The band of the symmetric B-O stretch of OH bonded to B (mixed with the Si-O stretch of O bonded to B and Si; motion of the slab's own bonds; one mode per cell) at the reacting site before the step B-O-H* + HfCl4 → B-O-HfCl3* + HCl (earlier: BCl3 binds at O-H and loses Cl as HCl, then H2O replaces the grafted group's Cl with OH, releasing HCl (twice)) on α-cristobalite SiO2(101) surface with 4.9 single silanol groups per nm² (in-plane cell area of 1.6 nm²) was studied in GGA-PBEsol, where its mean length of the stretching bonds equals 1.378 Å.
Within rev-vdW-DF2, the band of the antisymmetric Ge-H stretch of GeH2 bonded to two Ge (one mode per cell) at the reacting site after the step Ge2H6(g) → Ge2H5* + H* (at the two atoms of one dimer (bare Si and bare Ge)) on otherwise H-covered Si(001)-2×1 (2.4 nm² cell) (remark: the product may have lower forms) is found to have a mean length of the stretching bonds of 1.546 Å.
The band of the W-F stretch of F bonded to W (mixed with the bend of OH bonded to two Zn; the lower in wavenumber of 2 such; 2 modes per cell) at the reacting site after the step O-H* + WF6 → O-WF5* + HF on amorphous InGaZnO4 with 6.9 OH per nm² (1.2 nm² cell) was studied in rev-vdW-DF2 (remark: one small patch, and a learned potential made the glass; the product may have lower forms), where its mean length of the stretching bonds equals 1.915 Å.